crystal, symmetry, system, functional, volume per atom [A^3/atom]
Sr2ScTaO6, I4/m, -, r2SCAN, 13
WHfS2Se2, R3m, -, r2SCAN+rVV10, 21
LaZnAl3, I-4m2, -, PBEsol, 20
ZnPdP, F-43m, -, HSE12s, 16
Sn2PbSSeTe, I4mm, -, PET-MAD-S 1.6 (machine-learned potential), 29
ZrPtNi4, F-43m, P = 7.5 GPa, EAM (force field), 12
K2Li4LaAcAs4, C2/m, -, PBEsol, 25
Y2Zr3Zn2, R3m, -, HSE06, 23